Computed values

Task: estimate the MACE-MPA-0 (machine-learned potential) result for V_{Ga}^0 (site 3 of 5) in InGa5Sb6 in P3m1 (48-atom cell, from the pure elements).
Answer: formation energy 1.4 eV

Q: What does SevenNet-0 (machine-learned potential) give for V_{Se}^0 (site 6 of 7) in W3MoSSe7 in Pm (24-atom cell, from the pure elements) (remark: doubtful: it includes the strain energy of another functional's geometry)?
A: The formation energy is 2.6 eV.

Task: estimate the DFT (PBEsol) result for C_{i}^0 in CaScSe2 in P4/nmm (32-atom cell, from the pure elements).
Answer: formation energy 2.5 eV

Task: estimate the optPBE-vdW result for O_{i}^0 in Rh9Co2Zn in P4/mmm (48-atom cell, from the pure elements) (remark: doubtful: it includes the strain energy of another functional's geometry).
Answer: formation energy 0.9 eV